Calculated properties

Q: What does PET-MAD-S 1.6 (machine-learned potential) give for TaVSe5 [P-1]?
A: The bulk modulus is 50 GPa.

Q: What does SCAN give for LaY2ZrO [P4/mmm]?
A: The energy of formation is -1.23 eV/atom.

Task: estimate the DFT-LDA result for NbAu2 [I4/mmm].
Answer: density of states within about 0.2 eV of the Fermi level 0.715 states/eV per atom and mean Fermi velocity 3.485 10⁵ m/s

Q: What does PET-OMat-S (machine-learned potential) give for Ga2GeTe [I-42d] (biaxially strained by +1% in the (001) plane)?
A: The energy relative to the unstrained cell is 1.184 meV/atom and the mean in-plane stress, positive in tension is 0.673 GPa.

Q: What does PET-OMat-S (machine-learned potential) give for InAlN2 [P3m1]?
A: The volume is 13.3 Å³/atom.

Q: What does r2SCAN meta-GGA give for CdZnS2 [I-42d] (on the lattice of MgZnS2)?
A: The mean distance to the nearest neighbour is 2.348 Å and the mean distance from the Cd site to its 4 nearest neighbours is 2.496 Å.

Task: estimate the HISS result for TiRuO3 [R-3].
Answer: volume 10.3 Å³/atom

Task: estimate the PET-OMat-S (machine-learned potential) result for MgScCu2 [P4/mmm].
Answer: energy of formation -0.19 eV/atom